Simulation summary

With CHGNet 0.3.0 (machine-learned potential), we obtain for SeTeZn$_2$ [R3m, #160] (uniaxial [0001] strain of +1%) a lowest ω$_{opt}$(Γ) (< 0 if imaginary) of 32.27 cm-1.